DFT results

| crystal | functional | Hirshfeld charge on the Nb in the first reactant [e] | Si-Si distance (reacting bond in the second reactant) [Å] | Si-Si Mayer bond order (reacting bond in the second reactant) | Hirshfeld charge on the Si at the reaction site in the second reactant [e] |
|---|---|---|---|---|---|
| gas-phase oxidative addition NbCp(CO)3 + Si2H6 → Nb(SiH3)2Cp(CO)3 | ωB97X-D3(BJ) | 0.40 | 2.33 | 0.95 | 0.2 |